Calculated properties

1. ZrTiGaC (space group Pm, no. 6), superlattice with a 2 + 2 repeat: r²SCAN density 5.978 g/cm³, mean distance to the nearest neighbour 2.347 Å, lattice constant a 7.859 Å, lattice constant b 3.191 Å, lattice constant c 10.14 Å, β of the conventional cell 105.2 °
2. Ti2HfTaC2N2 (space group Cm, no. 8), superlattice with a 1 + 1 repeat: r²SCAN density 9.877 g/cm³, mean distance to the nearest neighbour 2.164 Å, lattice constant a 10.29 Å, lattice constant b 3.116 Å, lattice constant c 5.405 Å, β of the conventional cell 100.1 °
3. Hf2Ir3 (space group I4/mmm, no. 139): r²SCAN density 18.35 g/cm³, mean distance to the nearest neighbour 2.714 Å, lattice constant a 3.319 Å, mean distance from Ir to its 14 nearest neighbours 2.995 Å
4. ordered Hf0.5Ti0.5Ag (space group Pmm2, no. 25), superlattice with a 3 + 3 repeat: r²SCAN density 10.16 g/cm³, mean distance to the nearest neighbour 2.823 Å, lattice constant a 3.331 Å, lattice constant b 10.01 Å, lattice constant c 6.505 Å, mean distance from Ti to its 12 nearest neighbours 2.979 Å
5. CoRuNiAl (space group P4/nmm, no. 129), superlattice with a 1 + 1 repeat: GGA-PBEsol density 8.657 g/cm³, mean distance to the nearest neighbour 2.455 Å, lattice constant a 4.069 Å, lattice constant c 5.692 Å, mean distance from Ru to its 8 nearest neighbours 2.537 Å, mean distance from Co to its 8 nearest neighbours 2.432 Å
6. ordered Hf0.25Ti0.25Zr0.5S0.5Se1.5 (space group Pm, no. 6), superlattice with a 1 + 1 repeat: r2SCAN+D3(BJ) density 5.485 g/cm³, mean distance to the nearest neighbour 2.564 Å, lattice constant a 6.386 Å, lattice constant b 3.694 Å, lattice constant c 12.15 Å, β of the conventional cell 90.27 °
7. Co4Pd (space group Immm, no. 71): GGA-PBEsol density 10.02 g/cm³, mean distance to the nearest neighbour 2.405 Å, lattice constant a 2.547 Å, lattice constant b 3.479 Å, lattice constant c 12.80 Å, mean distance from Pd to its 12 nearest neighbours 2.584 Å
8. ordered Pt2AgIn0.5Ga0.5 (space group P4/mmm, no. 123), superlattice with a 2 + 2 repeat: r²SCAN density 15.18 g/cm³, mean distance to the nearest neighbour 2.748 Å, lattice constant a 2.944 Å, lattice constant c 29.79 Å, mean distance from Ga to its 12 nearest neighbours 2.720 Å, mean distance from In to its 12 nearest neighbours 2.848 Å
9. ordered CoVSe1.5S1.5 (space group P-1, no. 2), superlattice with a 2 + 2 repeat: r²SCAN density 5.590 g/cm³, mean distance to the nearest neighbour 2.287 Å, lattice constant a 6.125 Å, lattice constant b 6.734 Å, lattice constant c 8.277 Å, mean distance from S to its 3 nearest neighbours 2.279 Å
10. Ta4V2FeRu (space group P4/mmm, no. 123), superlattice with a 2 + 2 repeat: GGA-PBEsol density 13.68 g/cm³, mean distance to the nearest neighbour 2.677 Å, lattice constant a 3.093 Å, lattice constant c 24.93 Å, mean distance from Fe to its 8 nearest neighbours 2.652 Å, mean distance from Ru to its 8 nearest neighbours 2.719 Å
11. Ta4CoNi (space group Cmmm, no. 65), superlattice with a 2 + 2 repeat: r²SCAN density 15.11 g/cm³, mean distance to the nearest neighbour 2.554 Å, lattice constant a 4.903 Å, lattice constant b 8.699 Å, lattice constant c 17.34 Å, mean distance from Ni to its 10 nearest neighbours 2.591 Å
12. ordered NbAl0.5Ga0.5 (space group P2/c, no. 13), superlattice with a 2 + 2 repeat: r²SCAN density 7.030 g/cm³, mean distance to the nearest neighbour 2.537 Å, lattice constant a 5.181 Å, lattice constant b 5.179 Å, lattice constant c 10.28 Å, β of the conventional cell 104.6 °
13. zinc-blende gallium bismuthide: r²SCAN density 7.220 g/cm³, mean distance to the nearest neighbour 2.751 Å, lattice constant a 6.353 Å, mean distance from Bi to its 4 nearest neighbours 2.751 Å
14. Ti6SnPb (space group Pm-3, no. 200), superlattice with a 1 + 1 repeat: r²SCAN density 7.029 g/cm³, mean distance to the nearest neighbour 2.691 Å, lattice constant a 5.252 Å, mean distance from Sn to its 12 nearest neighbours 2.932 Å, mean distance from Pb to its 12 nearest neighbours 2.940 Å
15. SrCo2Ga (space group Pmmn, no. 59): r²SCAN density 5.640 g/cm³, mean distance to the nearest neighbour 2.515 Å, lattice constant a 4.163 Å, lattice constant b 6.708 Å, lattice constant c 5.802 Å, mean distance from Co to its 6 nearest neighbours 2.415 Å
16. ordered Sc0.25Ga0.25In0.25Al0.25N (space group Pm, no. 6), superlattice with a 1 + 1 repeat: r²SCAN density 5.046 g/cm³, mean distance to the nearest neighbour 1.964 Å, lattice constant a 5.315 Å, lattice constant b 3.322 Å, lattice constant c 5.824 Å, β of the conventional cell 90.14 °
17. Sr3MgSe2S2 (space group P4mm, no. 99), superlattice with a 4 + 4 repeat: r²SCAN density 3.899 g/cm³, mean distance to the nearest neighbour 2.861 Å, lattice constant a 4.274 Å, lattice constant c 23.74 Å, mean distance from S to its 6 nearest neighbours 2.981 Å, mean distance from Se to its 6 nearest neighbours 3.029 Å
18. Pt6SnPb (space group R-3m), 2 + 2 superlattice: r²SCAN density 18.50 g/cm³, mean distance to the nearest neighbour 2.831 Å, lattice constant a 5.751 Å, lattice constant c 28.14 Å, mean distance from Sn to its 12 nearest neighbours 2.852 Å, mean distance from Pb to its 12 nearest neighbours 2.897 Å
19. CaLaTe2 (space group P4/mmm, no. 123): r²SCAN density 5.389 g/cm³, mean distance to the nearest neighbour 3.219 Å, lattice constant a 4.553 Å, lattice constant c 6.454 Å, mean distance from Te to its 6 nearest neighbours 3.222 Å
20. Au2Zn3Cu3 (space group Pmmn, no. 59), superlattice with a 2 + 2 repeat: r²SCAN density 11.65 g/cm³, mean distance to the nearest neighbour 2.624 Å, lattice constant a 3.875 Å, lattice constant b 7.759 Å, lattice constant c 7.405 Å, mean distance from Cu to its 12 nearest neighbours 2.679 Å
21. InBi (indium bismuthide) (space group P2/m, no. 10), superlattice with a 3 + 3 repeat: GGA-PBEsol density 9.232 g/cm³, mean distance to the nearest neighbour 3.076 Å, lattice constant a 7.104 Å, lattice constant b 5.499 Å, lattice constant c 9.190 Å, β of the conventional cell 103.3 °
22. Sc2SeSF2 (space group P21/m, no. 11), superlattice with a 2 + 2 repeat: HSE density 4.591 g/cm³, mean distance to the nearest neighbour 2.413 Å, lattice constant a 6.712 Å, lattice constant b 3.579 Å, lattice constant c 7.196 Å, β of the conventional cell 90.07 °
23. RhBiS (space group P213, no. 198): HSE density 9.892 g/cm³, mean distance to the nearest neighbour 2.500 Å, lattice constant a 6.135 Å, mean distance from Bi to its 4 nearest neighbours 2.650 Å; vs observed: density = 9.88 g/cm³ (pyrite-type derivative, 298 K, X-ray density), a = 6.138 Å (pyrite-type derivative, 298 K)
24. HfNbSi (space group Ima2): r²SCAN density 9.578 g/cm³, mean distance to the nearest neighbour 2.662 Å, lattice constant a 5.156 Å, lattice constant b 6.359 Å, lattice constant c 6.334 Å, mean distance from Nb to its 15 nearest neighbours 3.093 Å
25. LaYN2 (space group P4/nmm, no. 129), superlattice with a 4 + 4 repeat: r²SCAN density 6.345 g/cm³, mean distance to the nearest neighbour 2.449 Å, lattice constant a 3.600 Å, lattice constant c 20.67 Å, mean distance from La to its 6 nearest neighbours 2.621 Å, mean distance from Y to its 6 nearest neighbours 2.497 Å
26. HgCu2SbSe4 (space group I-42m, no. 121): r²SCAN density 6.251 g/cm³, mean distance to the nearest neighbour 2.484 Å, lattice constant a 5.893 Å, lattice constant c 11.71 Å, mean distance from Se to its 4 nearest neighbours 2.554 Å
27. CaFeRuNi3 (space group P6/mmm), 1 + 1 superlattice: r²SCAN density 7.023 g/cm³, mean distance to the nearest neighbour 2.508 Å, lattice constant a 5.088 Å, lattice constant c 7.870 Å, mean distance from Fe to its 6 nearest neighbours 2.400 Å, mean distance from Ru to its 6 nearest neighbours 2.511 Å
28. ordered TaAs0.5P0.5 (space group Imm2, no. 44), superlattice with a 1 + 1 repeat: r²SCAN density 11.72 g/cm³, mean distance to the nearest neighbour 2.551 Å, lattice constant a 3.364 Å, lattice constant b 3.402 Å, lattice constant c 11.58 Å, mean distance from P to its 6 nearest neighbours 2.546 Å
29. TiRhCu2Ni2 (space group Imm2, no. 44), superlattice with a 1 + 1 repeat: r²SCAN density 9.023 g/cm³, mean distance to the nearest neighbour 2.459 Å, lattice constant a 4.658 Å, lattice constant b 4.717 Å, lattice constant c 6.622 Å, mean distance from Cu to its 6 nearest neighbours 2.338 Å
30. ordered Ba0.5Sr0.5O4 (space group P2/m, no. 10), superlattice with a 2 + 2 repeat: GGA-PBEsol (remark: doubtful: the cells may differ in a second way, such as a distortion that only some of them made, so their differences needn't come from the stated change) density 3.524 g/cm³, mean distance to the nearest neighbour 1.613 Å, lattice constant a 6.502 Å, lattice constant b 3.593 Å, lattice constant c 14.32 Å, β of the conventional cell 96.29 °
31. RhPt2AlGa (space group Cmmm), 2 + 2 superlattice: r²SCAN density 13.40 g/cm³, mean distance to the nearest neighbour 2.556 Å, lattice constant a 2.931 Å, lattice constant b 16.81 Å, lattice constant c 11.86 Å, mean distance from Al to its 13 nearest neighbours 2.719 Å
32. ordered Mo0.75W0.25Te0.5S0.5Se (space group Pm, no. 6), superlattice with a 4 + 4 repeat: HSE06+D3 density 7.369 g/cm³, mean distance to the nearest neighbour 2.498 Å, lattice constant a 5.668 Å, lattice constant b 3.282 Å, lattice constant c 26.82 Å, β of the conventional cell 91.58 °